Formula  Symmetry  Theory  Remark  net spin moment [μ_B/atom]
α-Zr₂N₂S  -  r2SCAN+rVV10  -  0.0
CaBeF₄  Cmcm  r2SCAN  -  0.0
spinel Sn₃N₄  Fd-3m  r2SCAN+rVV10  -  0.0
In(OH)₃  R-3  r2SCAN  -  0.0
Pt3Si  C2/m  r2SCAN  -  0.0
LaRhSi  P2₁3  PBEsol  -  0.0
Pr2FeCoSi6  Cm  r2SCAN  4f moments left out  0.0
LaFeGe₃  I4mm  LDA  -  0.0
MgZnSeS  P3m1  r2SCAN+rVV10  -  0.0
schafarzikite-type ZnSb₂O₄  -  r2SCAN+D4  -  0.0
CaMgSi  Pnma  PBEsol  -  0.0
TiCr₄Ge₃  I4/mcm  LDA  -  0.0
K₂HfCl₆  I4/m  r2SCAN+rVV10  -  0.0
K₃ScBr₆  R-3  r2SCAN+rVV10  -  0.0
PdAl12  Cmmm  r2SCAN  -  0.0
PbCdSnF₆  Cmcm  r2SCAN+rVV10  -  0.0
CuZn₃Te₄  Pmn2₁  PBE  -  0.0
ScCuGa₃  I4mm  r2SCAN  -  0.0
UO₂Br₂  Cmce  r2SCAN+rVV10  -  0.0
Ca₃Mg₅Cu₂P₆  P3m1  r2SCAN+rVV10  -  0.0
Ag₈Cr₃O₁₃  P-4  r2SCAN+U  -  0.0
CsLuTh₃As₅  R3m  PBE  -  0.0
Er₂CdS₄  Fd-3m  r2SCAN  4f moments left out  0.0
LaMgSnF  P4/nmm  r2SCAN  -  0.0
PrPS  Pnma  r2SCAN  4f moments left out  0.0
Na₂PbF₆  Immm  r2SCAN+rVV10  -  0.0
HfBrCl  R-3m  HSE06+D3  -  0.0
MgRh3Te6  R-3  r2SCAN  -  0.0
ZrIn3  I4/mmm  r2SCAN+rVV10  -  0.0
K₂PdO₂  Immm  r2SCAN  -  0.0
Er2NiSn6  Amm2  r2SCAN  4f moments left out  0.0
Na₃AlTe₃  C2/c  r2SCAN+rVV10  -  0.0